First-principles data

Within r2SCAN + Landauer transport, the Σ41 (910)[001] symmetric tilt grain boundary in bcc Mo (remark: this method missed its lab check; may depend on the cell's size; may not be converged) is found to have a specific resistance of 0.375 fΩ m², a mean electron reflection probability of 31.7 % and a Landauer conductance per area of 0.8449 ×10¹⁵ S/m².
the gas-phase dissociative electron attachment e⁻ + NCl2 → NCl + Cl⁻ was studied in PBE0-D3(BJ)//ωB97X-D3(BJ) (remark: not checked against measurements), where its thermochemical threshold energy at 0 K equals -1.53 eV.
Within PBE0-D3(BJ)//ωB97X-D3(BJ), the addition MoOF4(g) + H2(g) → MoH(OH)F4(g) (remark: not checked against measurements) is found to have a reaction enthalpy at 298 K of 117.2 kJ/mol.
The removal of one surface atom as SH(g) on monolayer MoS2, after adsorbing 2.9 H per nm² (1.40 nm² cell) was studied in r2SCAN+rVV10 (remark: not checked against measurements; an upper bound), where its removal energy (at the easiest site found, with any ligands taken from the surface) equals -0.43 eV.
the non-polar Pbcn phase of Hf0.5Zr0.5O2 with 12.5% of the cations replaced by In and 12.5% by Ta (0 GPa, Hf12Zr12In4Ta4O64 quasirandom supercell, single configuration) was studied in LDA (remark: not checked against measurements), where its energy relative to the polar Pca21 phase equals 93.5 meV per formula unit.
Within r2SCAN+rVV10, an R-stacked bilayer of trigonal prismatic WSe2 with the top-layer anions directly above the bottom-layer metal atoms (under a normal load of 2 GPa, stacking sequence read from the bottom, uppercase = anion) (remark: not checked against measurements) is found to have an interlayer spacing between the facing atomic planes of 3.062 Å, an electrostatic potential step (vacuum above minus below) of -73.4 mV, an interlayer shear mode of rigid layers of 18.4 cm-1, an interlayer breathing mode of rigid layers of 33.3 cm-1, a splitting of the top two valence bands at K of 86 meV and a mean electrostatic potential at the upper layer's atoms minus the lower's of -71.2 mV.
Ga_{B} in cubic BN (neutral charge state, defect density 1×10²⁰ cm⁻³) was studied in PBEsol (partly with r2SCAN force constants) + T-matrix and Boltzmann transport (remark: the same calculation in r2SCAN missed its lab check), where its lattice thermal conductivity at 200 K equals 528 W/(m K), its lattice thermal conductivity at 400 K equals 320 W/(m K) and its lattice thermal conductivity at 600 K equals 270 W/(m K).
AlH2F on the Al-terminated (110) surface of Al3Ti was studied in RPBE//rev-vdW-DF2 (remark: the same calculation in rev-vdW-DF2 missed its lab check on binding energies), where its harmonic free energy of adsorption at 10 Pa (200 °C) equals -0.10 eV, its harmonic free energy of adsorption at 10 Pa (300 °C) equals 0.16 eV and its harmonic free energy of adsorption at 10 Pa (400 °C) equals 0.41 eV.